Computed values

compound	symmetry	case	theory	remark	result
decomposition of SiBr$_{2}$Cl$_{2}$* into SiBr$_{2}$Cl* and Cl* over the Mo/Si-terminated (110) facet of MoSi$_{2}$ in its tetragonal phase	-	-	r²SCAN+rVV10//rev-vdW-DF2	not checked against measurements	surface reaction energy ΔE, each adsorbate in its own cell -0.57 eV
native-oxide model for ruthenium consisting of a disordered RuO$_{2}$ layer on Ru(0001) with 3.8 OH per square nanometre	-	reaction MoCl5 → MoCl4* + Cl*, 1.57 nm² cell, gas at 10 Pa	transition-state theory on optB88-vdW//r²SCAN+rVV10	r2SCAN+rVV10 missed its lab check on sticking probabilities; a lower path may exist; its electronic state is in doubt; one patch of a glass that a learned potential made; other bonds change too	log10 of the back-reaction rate constant in s⁻¹ at 250 °C 8.5
amorphous SiO$_{2}$ surface with an OH density of 4.1 nm⁻²	-	etch step (*O)2SiF2 + HF(g) + HF(g) → (*O)SiF3 + *OH + HF(g) (HF breaking the Si-O back bond, with a second HF as the proton's relay), at a site where one Si atom starts bonded to F at 1.58, F at 1.58, O at 1.59, O at 1.61 Å, 1.45 nm² cell	RPBE//r²SCAN+rVV10	r2SCAN+rVV10 missed its lab check on barriers; one patch of a glass that a learned potential made; one site of one small amorphous model; the reference surface relaxed to a lower form; the surface is metastable, as it has a lower form	intrinsic activation energy (relative to the adsorbed reactant) 1.22 eV; energy of the transition state relative to the isolated reactants 0.59 eV; barrier for the reverse step, starting from the adsorbed products 1.02 eV
short-circuited Pt(001)/PbTiO$_{3}$(001)/Pt(001) capacitor with a tetragonal P4mm film	-	17 cation planes thick, ending in PbO, fcc Pt strained to fit the film, abrupt single-domain model, with La in place of all the outermost cations at its top interface, polarized toward the top interface	RPBE on r²SCAN+rVV10 geometries	not checked against measurements; carriers spilled into the film in r2SCAN+rVV10, so barriers and fields reflect a pinned band edge, not the interface	out-of-plane electric field E$_{z}$ inside the film (negative if antiparallel to P) -4.2 MV/cm
diamond cubic Si	Fd$\bar{3}$m, no. 227	Al-vacancy complex, net spin 1 μB at charge 0 and 2 μB at charge -1	hybrid DFT (HSE06)	the spin is unsure	(0/1-) defect level above the top of the valence band 0.40 eV; (0/1-) defect level below the bottom of the conduction band 0.74 eV
Mo	Im$\bar{3}$m, no. 229	S at an interstitial site, most stable site, S next to 6 Mo	DFT (r2SCAN)	-	minimum S-Mo distance 2.14 Å; d(S–nearest ideal Mo site) 1.58 Å
wurtzite ZnO	P63mc	As on Zn's site, charge +3, no free-carrier scattering, 1e20 defects/cm³, averaged over directions	PBEsol (partly with r²SCAN force constants) + T-matrix and Boltzmann transport	the same calculation in r2SCAN missed its lab check on dopants that give free carriers; the defect's scattering is probably a little low	lattice thermal conductivity κ$_{L}$ at 300 K for a boundary mean free path of 20 nm 7.10 W/(m·K); lattice thermal conductivity κ$_{L}$ at 300 K for a boundary mean free path of 100 nm 11.6 W/(m·K); lattice thermal conductivity κ$_{L}$ at 300 K for a boundary mean free path of 1000 nm 18.1 W/(m·K)
gas-phase negative ion formation via e⁻ + HfFCl$_{2}$ → HfCl$_{2}$ + F⁻	-	-	B2GP-PLYP-D3(BJ)//ωB97X-D3(BJ)	not checked against measurements; spin-contaminated	minimum energy thermochemically required for the reaction at 0 K 3.45 eV